Calculated properties

When monoclinic ordered Hf₀.₅Zr₀.₅O₂ (space group P2₁) is calculated with DFT (r2SCAN), the powder d_eff is 4.51 pm/V, the largest second-harmonic generation d coefficient for all-parallel polarisations is 8.30 pm/V and the Miller's rule coefficient Δ is 0.078 pm/V. When BeAs2 (space group P21/c) (at 600 K) is calculated with DFT (r2SCAN), the cutoff frequency for 50% of the phonon heat transport in 100 nm grains is 80 cm-1 and the cutoff frequency for 90% of the phonon heat transport in 100 nm grains is 168 cm-1.